RuSiZr in P$\bar{6}$2m, #189 by r2SCAN meta-GGA => elastic shear modulus 108 GPa, Young's modulus 275 GPa
Ca$_3$Co$_{16}$O$_{32}$V in P1, #1 by r2SCAN+U => elastic shear modulus 61 GPa, Young's modulus 154 GPa
La$_4$RhTe$_3$ in P2/c, #13 by r2SCAN+rVV10 => elastic shear modulus 24 GPa, Young's modulus 61 GPa
AsTe$_3$Zr$_3$ in P3m1, #156 by r2SCAN+rVV10 => elastic shear modulus 24 GPa, Young's modulus 62 GPa
Ge$_2$SeTe$_2$ in Fdd2, #43 by r2SCAN+rVV10 => elastic shear modulus 9 GPa, Young's modulus 23 GPa
Sc3AlO6 in R-3 by r2SCAN+rVV10 => elastic shear modulus 95 GPa, Young's modulus 247 GPa
Cr$_5$O$_{12}$ in Pbcn, #60 by r2SCAN+U => elastic shear modulus 51 GPa, Young's modulus 122 GPa
As$_{16}$Cd$_3$In$_8$OsSn$_4$ in I$\bar{4}$m2, #119 by r2SCAN+rVV10 => elastic shear modulus 24 GPa, Young's modulus 64 GPa